Formula	Symmetry	System	Functional	Cell volume per atom [Å³ per atom]
orthorhombic Rh2TaB4	No. 71	-	HSE12	9.3
orthorhombic In5GaP3Sb3	No. 25	-	PBEsol	28.8
PuTl3	Pm-3m	+1.5% biaxial strain in the (111) plane	HSE06	27.8
tetragonal ordered CeSeBr0.5Cl0.5	No. 115	+2% [001] uniaxial strain	PBEsol	24.5